PBEsol gives TiIrCu4 (space group F-43m) a formation energy of -0.2 eV per atom.

optB88-vdW predicts that Al$_4$BAs$_3$Sb$_2$ (space group Cm) (on the lattice of Ga4BAs3Sb2) has a theoretical band gap of 0.7 eV.

r2SCAN predicts that Ru$_2$TiMoSi$_4$ (space group Pm) has a mean distance from the Ru site to its 7 nearest neighbours of 2.534 Å.

PBEsol predicts that CuCNTe (space group P6$_3$mc) has a volume of 23 Å³ per atom.

evGW0@r²SCAN predicts that Li$_3$ReO$_4$ (space group I$\bar{4}$2m) (at 10 GPa) has a theoretical smallest direct gap of 2.346 eV.

rMS-RPBEl gives ZrZnGa (space group F$\bar{4}$3m) a volume of 19 Å³ per atom.

PBEsol gives Ag2AlGaS4 (space group I-4) a bulk modulus of 74 GPa.

RPA@r²SCAN gives BeOsSi (space group I4mm) a formation energy of -0.5 eV per atom.

HSE06 gives Au$_3$Ag$_2$Sn (space group R32) (on the lattice of Au3In2Sn) a density of states within about 0.2 eV of the Fermi level of 0.322 states/eV per atom.

r2SCAN predicts that Mg$_2$Hf$_2$Pd (space group I4/mmm) has a volume of 20 Å³ per atom.

r2SCAN predicts that tetragonal Fe2B (space group I4/mcm) (at 8 GPa) has a lowest optical phonon at the zone centre (negative if imaginary) of -119.3 cm⁻¹.

HSE06 gives MgZnSe$_2$ (space group R$\bar{3}$m) (-2% biaxial strain in the (0001) plane) a theoretical band gap of 1.1 eV.

LDA gives Cu$_2$InScSe$_3$S (space group P1) a volume of 22 Å³ per atom.

TPSS gives TiPdAs (space group P$\bar{6}$2m) a density of states within about 0.2 eV of the Fermi level of 0.694 states/eV per atom, a spin polarisation near the Fermi level of 16.98 % and a largest spin moment on one atom of 0.433 μB.

r²SCAN+rVV10 gives Hf$_2$SnPtSe$_8$ (space group P3m1) (remark: without LO-TO splitting) a highest zone-center phonon of 266 cm⁻¹.

HSE06 gives Au2SnSb (space group R-3m) a density of states within about 0.2 eV of the Fermi level of 0.428 states/eV per atom and a mean Fermi velocity of 10.93 10⁵ m/s.

HISS gives WNi$_4$ (space group R$\bar{3}$m) (on the lattice of WPd4) a theoretical band gap of 0.0 eV.

r2SCAN gives VAu$_3$Cu$_2$ (space group P4/mmm) (remark: not the ground state; doubtful) a volume of 15 Å³ per atom.

PBEsol+DMFT predicts that FeCo$_3$Pt$_2$ (space group P2/m) has a largest lasting moment of a d shell in the paramagnet of 2.427 μB and a largest instantaneous moment of a d shell of 2.716 μB.

SevenNet-l3i5 (machine-learned potential) predicts that AgNi$_7$ (space group P4/mmm) (on the lattice of AgCu7) has a lowest optical phonon at the zone centre (negative if imaginary) of 57.62 cm⁻¹.

r2SCAN gives Bi$_2$O$_2$Se (space group I4/mmm) (+1.5% shear strain between [001] and [110]) a lowest optical phonon at the zone centre (negative if imaginary) of 17.10 cm⁻¹.

r2SCAN gives Y$_3$GeS$_2$ (space group P$\bar{3}$m1) a density of states within about 0.2 eV of the Fermi level of 0.288 states/eV per atom, a Drude plasma energy (mean over directions) of 3.842 eV, a Drude plasma energy (in the basal plane) of 3.961 eV, a Drude plasma energy (along c) of 3.593 eV, a resistivity times mean free path, ρλ (mean over directions) of 22.46 10⁻¹⁶ Ω m² and a resistivity times mean free path, ρλ (in the basal plane) of 21.20 10⁻¹⁶ Ω m².

r2SCAN predicts that Ti$_4$Pt$_4$GeSi$_3$ (space group I$\bar{4}$2m) has a lattice constant a of 5.887 Å, a lattice constant c of 11.77 Å, a density of 9.186 g/cm³ and a mean distance to the nearest neighbour of 2.532 Å.

LDA gives LuScTe$_2$BrCl (space group Pmm2) (-1.5% biaxial strain in the (001) plane) (remark: doubtful: the gap is so narrow that the bands may be crossed or inverted) a theoretical band gap of 0.1 eV.

HSE06 gives HfNbFe (space group Imma) a volume of 17 Å³ per atom.

HSE03 predicts that CdCuOS (space group P4/nmm) (remark: doubtful: it relaxed to a cell whose proportions differ from the given one's by over 8%) has a theoretical band gap of 0.0 eV.

PBEsol gives Ti$_5$Nb (space group P6/mmm) a volume of 17 Å³ per atom.

PET-MAD-S 1.6 (machine-learned potential) predicts that Y$_2$PBi (space group P4/nmm) (remark: without LO-TO splitting) has a highest zone-center phonon of 327 cm⁻¹.

r2SCAN gives Sn$_2$S$_3$Se (space group Ima2) (-1% biaxial strain in the (001) plane) a volume of 24 Å³ per atom.

PBEsol predicts that In$_2$SSe$_2$ (space group Cc) (remark: doubtful) has a mean electronic relative permittivity of 7.449 and a long-wavelength refractive index (mean over directions) of 2.729.

PET-MAD-S 1.6 (machine-learned potential) gives Al2PSb (space group R3m) (at 4 GPa) a mean lattice thermal conductivity at 300 K of 19.77 W/(m K), a lattice thermal conductivity across the c axis at 300 K of 24.62 W/(m K) and a mean lattice thermal conductivity at 300 K with a single isotope of each element of 19.92 W/(m K).

r2SCAN predicts that TiFe3CoAu (space group R3m) (remark: doubtful) has a volume of 13 Å³ per atom.